First-principles data

| Crystal | Space group | Case | Functional | Remark | Result |
|---|---|---|---|---|---|
| Si(100)-(2×1):F with one F on each dimer atom | - | etch step (*Ge)2SiF2 + F(g) → (*Ge)SiF3 + *Ge• (F• breaking the Si-Ge back bond, from the Si side; once the site has reacted with 1 F2; Ge in place of three of the site's Si neighbours), surface unit cell of 1.18 nm² | HSE06-D3(BJ)//r2SCAN+rVV10 | not checked against measurements; the path was followed in a higher electronic state | reaction energy with the separated reactants as the zero of energy -3.93 eV |
| β-Ga2O3 | C2/m | C on O's site next to interstitial H, charge -1, at a 3-fold site of O, Cs symmetry | HSE06 at r2SCAN's lattice | - | carbon–hydrogen bond distance in the defect center 1.082 Å |
| H-covered AlN(0001)-2×2 with N adatoms | - | reaction Ga(CH3)3(g) + H* → Ga(CH3)2* + CH4(g) (exchange with a surface group; the molecule's C atom bonds to the surface group's H atom, and the rest of the molecule stays on the surface) at a surface N adatom, 1.00 nm² cell | RPBE//r2SCAN+rVV10 | not checked against measurements | E_ads of the unreacted molecule (negative = bound) -0.04 eV; reaction energy after desorption of the gaseous product, relative to the separated reactants -0.53 eV; product-complex energy relative to the separated reactants (products adsorbed, not yet desorbed) -0.40 eV; desorption energy of the gas-phase product -0.12 eV |
| the reaction Rh(acac)(cod)* → Rh(acac)* + cod* on Rh(111) precovered with 2.5 CH3 per nm² | - | 1.57 nm² cell, acac: acetylacetonate, cod: 1,5-cyclooctadiene | r2SCAN+rVV10//rev-vdW-DF2 | the same calculation in rev-vdW-DF2 missed its lab check on clean surfaces' barriers; the search may have missed a lower arrangement of the layer; the clean surface's value is doubtful; DFT didn't follow the whole path; the slab's lower magnetic state isn't used | transition-state destabilisation relative to the clean surface, both energies referenced to the gas (positive = less stable) 0.60 eV |
| thermal ALD of Ir on Ir(111) from IrF6, then CH3CH2OH | - | doses: 10 Pa for 2 s then 100 Pa for 10 s, with 5 s purges | a mean-field microkinetic model on RPBE//rev-vdW-DF2 (worse than guessing on published processes) | this model missed its lab check; no growth of Ir, with solid C favoured; that may be false, as this functional puts deposition too far uphill | net Ir GPC at 100 °C 0.00 atoms/nm²; net Ir GPC at 200 °C 0.00 atoms/nm² |
| Y-doped wurtzite Ga0.75Sc0.25N with Y on 16.7% of cation sites | - | fully relaxed, single Ga28Sc12Y8N48 SQS | r2SCAN+rVV10 | - | Ga effective coordination number 3.9; average bond length of Ga 1.969 Å; Y effective coordination number 4.1; average bond length of Y 2.225 Å; Sc effective coordination number 4.0; average bond length of Sc 2.096 Å |
| a shorted capacitor of wurtzite Zn0.67Mg0.33O (0001) between Ir(111) electrodes | - | 8 cation planes thick, ordered alloy with zigzag chains of the rarer cation, fcc Ir strained to fit the film, abrupt single-domain model | RPBE on r2SCAN+rVV10 geometries | not checked against measurements; a band edge is near the Fermi level in r2SCAN+rVV10, so carriers may spill into the film | normal component of the electric field within the film (negative if directed against the polarisation) 4.9 MV/cm |
| bare Mo(110) surface | - | reaction MoOCl4 → MoOCl3* + Cl* at a full inhibitor layer of butanal (bound by butanal → C4H7O* + ½ H2; 5.9 per nm²), less one molecule per cell,, 1.54 nm² surface unit cell | r2SCAN+rVV10 | not checked against measurements; from a constrained structure, not a true saddle; the top may be a constrained point on the way into the layer | transition-state energy relative to the separated reactants -1.28 eV |
| dissociative (e,2e) ionization of gas-phase Mn(CO) to CO⁺ and neutral Mn | - | - | B2GP-PLYP-D3(BJ)//ωB97X-D3(BJ) | not checked against measurements | thermochemical threshold E_th(0 K) 14.03 eV |
| a-SiO2 (4.1 F/nm²) | - | surface F atom (bonded to Si; 0.2 Å below the surface's top heavy atom; one of 6 alike) | r2SCAN on r2SCAN+rVV10 geometries | one small patch, and a learned potential made the glass; the surface is metastable, as it has a lower form | Bader charge on F in the ground state -0.83 e; atoms-in-molecules (AIM) charge on F with the core vacancy present and its charge counted 0.01 e; spread of initial-state F 1s binding-energy shifts over like sites (maximum minus minimum) 0.55 eV |
| 4H-carborundum | - | nearest-neighbor O_i–C_i pair, 4H polytype, charge +1, Cs symmetry, local vibrational mode: the 3rd highest of 4 | HSE06 at r2SCAN's lattice | - | harmonic wavenumber 1078 cm⁻¹ |
| Al (aluminium) | Fm-3m, No. 225 | Al vacancy at the 1/2⟨110⟩ edge dislocation line, Burgers vector b = 1/2⟨110⟩, ξ = ⟨112⟩, glide on (111), linear defect density of 1 per 9.8 Å | DFT-PBEsol | - | distance r from the core center, most stable site 3.6 Å; percentage excess in Voronoi volume at its preferred site in the pristine core -2.0 % |
| fluorinated monoclinic ZrO2(-111) surface at a F coverage of 18.0 nm⁻² | - | ligand transfer F* + Ga(NMe2)3 → NMe2* + GaF(NMe2)2, which hands NMe2 to a top Zr atom (originally bonded to 5 F and 3 O), surface unit cell of 1.33 nm² | rev-vdW-DF2//r2SCAN+rVV10 | r2SCAN+rVV10 missed its lab check on barriers; a higher saddle may lie on the way; a lower path may exist; the starting site has a lower form; the surface is metastable, as it has a lower form | barrier height measured from the adsorbed state 0.44 eV; transition-state energy relative to the separated reactants -0.45 eV; reverse activation energy from the adsorbed products 0.56 eV; effective activation energy E_a,eff (largest uphill climb from any state to a later one, desorption included) 1.32 eV |
| amorphous Ga-Zn mixed oxide with a molar Ga-to-Zn ratio of 2:1 | - | O atom (bonded to 2 Ga and 1 Zn; 3.79 Å from the defect) at an O vacancy holding one H (charge -1; as H on metal; the missing O was bonded to 2 Ga and 1 Zn; nearest metals Ga at 1.4 Å, Zn at 1.5 Å, Ga at 2.1 Å, Zn at 3.1 Å and Ga at 3.3 Å) | LAK on r2SCAN geometries | such values missed their lab check; a learned potential made the glass; metals trap two of the electrons, and in HSE06 such forms are almost never as stable as charge +1 | ¹⁷O C_Q 3.07 MHz |
| a (100) superlattice of rutile TiO2 and ZrO2 | - | 2 and 2 cation planes in turn, stress-free, space group Pc, the ideal rutile cell's axes, single domain at 0 K and fixed strain | DFT-PBEsol | the same calculation in r2SCAN+rVV10 missed its lab check; the cell is polar, so this may be a frozen ferroelectric's response; undoped rutile TiO2 comes out much too soft | min. principal dielectric constant (static) 33.6; median eigenvalue of the static permittivity tensor ε_s 45.1; max. principal static k-value 50.1 |
| Cu (copper) | Fm-3m, No. 225 | N at a vacancy trap site, N coordinated by 5 Cu | DFT-r2SCAN | - | q_Bader(N) -1.10 e; N Bader volume 10.0 Å3 |
| reaction of the OH⁻ anion with ZrF3–OZr(OH)3 (model compound for ZrO2) that cleaves the Zr–O linkage in water | - | with 3 extra water molecules treated explicitly, 1 mol L⁻¹ etchant, via hydrolysis | B3LYP-D4/C-PCM | this method missed its lab check; the metal has fewer neighbors than in many solids, so may react far more easily than its film; the metal may hold too few waters; ωB97M-V's barriers on metals are below measured ones; forms with a further bridge, which can be much lower, were left out | Gibbs free energy at 25 °C of the upper point relative to the lower point (points taken from the ωB97M-V barrier) 58.9 kJ mol⁻¹ |
| interstitial O near the interface of amorphous HfO2 on amorphous InGaZnO4 | - | 0.5 Å into the amorphous HfO2 from interface 1, bonded to 1 O + 1 Zn at charge +2, bonded to 1 Hf + 1 In + 1 Zn at charge -2 | DFT-HSE06 | one site in one model; its depth differs with its charge | total spin magnetisation in charge state +1 1 μ_B; shortest bond length of the O atom, to O, charge state +1 1.292 Å; IAO charge of the O atom, charge state +1 -0.29 e; Hirshfeld spin population of the most spin-polarized atom, O, charge state +1 0.49 μ_B |
| GaN (gallium mononitride) | - | O_i center, most favourable atomic arrangement for each defect charge | DFT-r2SCAN | the same atoms are lower as another defect; not checked against measurements | min eig(P_ij), elastic dipole tensor, q = +1, E_F − E_VBM = 0 (positive for expansion) 11.3 eV; middle eigenvalue of the elastic dipole tensor, charge state +1, E_F at the valence band maximum (positive for lattice expansion) 13.1 eV; maximum eigenvalue of the elastic dipole tensor P_ij for q = +1 and E_F = E_VBM (positive = expansive) 21.6 eV |
| single gas-phase pair of neutral Xe and Hg atoms | - | lowest electronic state obtained, classical binary collision, repulsive part of the potential only, energy in the centre-of-mass frame | scalar-relativistic r2SCAN | not checked against measurements | elastic momentum-transfer cross section Q_m at 100 eV 6.12 Å²; elastic momentum-transfer cross section Q_m at 300 eV 3.99 Å²; elastic momentum-transfer cross section Q_m at 1000 eV 2.33 Å²; elastic momentum-transfer cross section Q_m at 3000 eV 1.30 Å² |
| HfZrO4 (hafnium zirconate) | Pc, No. 7 | nearest-neighbor V_O–N_O pair, polar orthorhombic phase, Hf and Zr in alternate (001) planes, charge 0, spin 1/2, on the O site with 1 Hf and 2 Zr at a mean 2.11 Å and the O site with 2 Hf and 2 Zr at a mean 2.19 Å, about C1 symmetry, nucleus: N with 2 Zr at 2.07 to 2.23 Å and 2 Hf at 2.13 to 2.15 Å, part of the defect, 4.47 Å from the atom with the most spin | r2SCAN on HSE06 geometries | the sign means little, as η is near 1 | ¹⁴N quadrupole coupling constant e²qQ/h -0.68 MHz |
| pristine monoclinic HfO2(-111) slab after swapping 6.9 O atoms per nm² for 2 Cl atoms each | - | removal of one surface atom as HfCl4(g), surface unit cell of 1.31 nm² | rev-vdW-DF2//r2SCAN+rVV10 | not checked against measurements; a rebuilt layer, which a real surface needn't reach; an upper bound | lowest removal energy found among the sites, with any ligands supplied by the surface 0.71 eV |
| HF-modified α-Al2O3(0001) (15.3 molecules/nm² adsorbed on the bare surface) | - | removal of one surface atom as AlF3(g), surface unit cell of 1.37 nm² | r2SCAN+rVV10 | not checked against measurements; a rebuilt layer, which a real surface needn't reach; an upper bound | lowest removal energy found among the sites, with any ligands supplied by the surface 5.83 eV |
| sphalerite-type GaN with Lu occupying 25% of the cation sublattice | - | fully relaxed, single Ga36Lu12N48 SQS | DFT-PBEsol | the same calculation in HSE06 missed its lab check | calculated band gap E_g (counting any defect levels) 1.90 eV |